Computed values

bare (111)-oriented rhodium surface, surface Rh atom (bonded to 9 Rh, and to Cl of the adsorbate; level with the adsorbate-free surface's top heavy atom; one of 4 alike) beside reacted NbCl5 (split into Cl4Nb (on Rh) and Cl (on Rh)), θ = 1.01 nm⁻² | r2SCAN+rVV10 (remark: other products may be lower) | shortest bond length Rh-Rh: 2.63 Å | longest bond length Rh-Rh: 2.76 Å | bond length Rh-Cl (to the adsorbate): 2.43 Å